Simulation summary

| formula | system | functional | remark | ECoN(Sb) | maximum displacement of antimony atoms from their ideal sites [Å] | mean yttrium–ligand distance [Å] | shortest Y bond length [Å] | ECoN(Y) | maximum displacement of yttrium atoms from their ideal sites [Å] |
|---|---|---|---|---|---|---|---|---|---|
| anatase TiO₂ supercell of 16 formula units with 1 Y and 1 Sb substituting for Ti | lowest-energy configuration found, zero stress, space group C2 | r2SCAN+rVV10 | not checked against measurements | 6 | 0.00 | 2.161 | 2.122 | 5.8 | 0.01 |